DFT results

Formula & Space group & System & Theory & Remark & Result \\
\hline
orthorhombic NbPt$_{3}$ & Pmmn & -0.5% biaxial strain in the (100) plane & TM & - & density of states within about 0.2 eV of the Fermi level 0.601 states/eV per atom \\
tetragonal NaCuPS$_{4}$ & I$\bar{4}$ & on the lattice of AgCuPS4 & DFT-r2SCAN & doubtful: a control may not isolate what it is meant to, or may not be quite as described & density of states within about 0.2 eV of the Fermi level 0.915 states/eV per atom \\
trigonal NiCuAl$_{4}$ & P3m1 & - & DFT (LDA) & - & density of states within about 0.2 eV of the Fermi level 0.347 states/eV per atom \\
monoclinic MnPt$_{3}$Co$_{2}$ & Pm & on the lattice of MnFe3Co2 & DFT-PBEsol & - & density of states within about 0.2 eV of the Fermi level 1.270 states/eV per atom; spin polarisation near the Fermi level -4.02 %; largest spin moment on one atom 1.136 μB \\